First-principles data

## NaBiSSe (No. 109), -1% biaxial strain in the (110) plane
DFT-PBEsol results
remark: doubtful: the k-points may have missed a band edge, or a crossing of bands
me*: 0.13 m₀

## AuIn4 (No. 12), +2% biaxial strain in the (100) plane, other dimensions held
DFT-PBEsol results
⟨dNN⟩: 2.957 Å
shortest Au–neighbor distance in the first coordination shell: 2.815 Å
maximum first-shell bond length around gold: 2.825 Å

## VMo3N4 (No. 10)
DFT-PBEsol results
average DOS within approximately ±0.2 eV of the Fermi level: 0.519 states/eV per atom

## ZrSi2O6 (No. 21), +2% uniaxial strain along [100], other dimensions held
HSE06@PBE results
theoretical smallest valence-to-conduction band gap at the same k-point: 6.895 eV